First-principles data

Calculations on the (010) surface plane of MnNi5 (Cmmm) (5.2 Å thick film) with HSEsol yield a near-Fermi-level density of states (DOS, window half-width ≈ 0.2 eV) of 0.223 states/eV per atom, a spin polarization near the Fermi level of -2.20 % and a maximum atom-resolved spin moment of 3.761 μB.
Calculations on a slab cut parallel to the (10-10) plane of Al3NiSc3Si2 (approximately 11 Å thick, indexed in the ordered unit cell, with Ti on the outermost Sc sites) with r2SCAN yield a near-Fermi-level density of states (DOS, window half-width ≈ 0.2 eV) of 0.518 states/eV per atom.
Calculations on the (010) surface of Ti3Pt2PdZn2Al (Amm2) (12.8 Å film) with r2SCAN yield a near-Fermi-level density of states (DOS, window half-width ≈ 0.2 eV) of 0.787 states/eV per atom.
With r2SCAN, we obtain for the (100) surface plane of CoCuPt (I4mm) (6.7 Å thick film) a near-Fermi-level density of states (DOS, window half-width ≈ 0.2 eV) of 0.585 states/eV per atom, a spin polarization near the Fermi level of -39.58 % and a maximum atom-resolved spin moment of 2.172 μB.